Calculated properties

A Zn atom (neighbours O at 1.89, 1.95 and 1.99 Å; nearest metal Zn at 2.89 Å; 2.05 Å from the defect) at an O vacancy holding one H (charge 0; as H on metal; the missing O was bonded to 1 In, 1 Ga and 1 Zn; nearest metals In at 1.9 Å, Zn at 2.0 Å, Ga at 2.3 Å, In at 2.8 Å and In at 3.5 Å) in InGaZnO₄ in the amorphous state was studied in LAK on r2SCAN geometries (remark: a learned potential made the glass; it may ionize in a larger cell; this form is never the stable one in HSE06), where its s-like net spin within the atom's PAW radius equals 0.033 electrons, its spin-up minus spin-down p occupancy of the atom's PAW sphere equals 0.031 electrons and its d contribution to the atomic spin moment inside the PAW sphere equals 0.013 electrons.
A Zn atom (neighbours O at 1.97, 1.98, 2.01, 2.15 and 2.36 Å; nearest metal Zn at 2.76 Å; 4.82 Å from the defect) at interstitial H (charge 0; as a hydroxyl; nearest metals Ga at 2.4 Å, Zn at 2.5 Å, Ga at 2.6 Å, Zn at 2.7 Å and Zn at 2.8 Å) in amorphous Ga-Zn oxide (Ga:Zn = 1:2) was studied in r2SCAN (remark: a learned potential made the glass; this form is never the stable one in HSE06), where its s-like net spin within the atom's PAW radius equals 0.003 electrons, its spin-up minus spin-down p occupancy of the atom's PAW sphere equals 0.002 electrons and its d contribution to the atomic spin moment inside the PAW sphere equals 0.001 electrons.